Calculated properties

We ran GGA-PBEsol on SrPdCu4 in P-6m2 and found that its ρ(300 K) is 8.0 micro-ohm cm.

When Mo4InC2As in P-6m2 (on the lattice of V4InC2As) is calculated with r2SCAN meta-GGA, the ρ(300 K) is 51.8 micro-ohm cm.

When Ag5Se in P-62m is calculated with GGA-PBEsol, the ρ(300 K) is 19.7 micro-ohm cm.

We ran r2SCAN meta-GGA on MoRh2Zn in I4/mmm and found that its ρ(300 K) is 23.2 micro-ohm cm.

When TaWMo2N4 in P-3m1 is calculated with r2SCAN meta-GGA, the ρ(300 K) is 17.7 micro-ohm cm.

We ran GGA-PBEsol on V5In in Cmmm and found that its ρ(300 K) is 46.5 micro-ohm cm.

We ran r2SCAN meta-GGA on Ta3Al5 in Cmmm and found that its ρ(300 K) is 21.1 micro-ohm cm.

We ran GGA-PBEsol on MgRh2In in Fm-3m (on the lattice of MgNi2In) and found that its ρ(300 K) is 3.1 micro-ohm cm.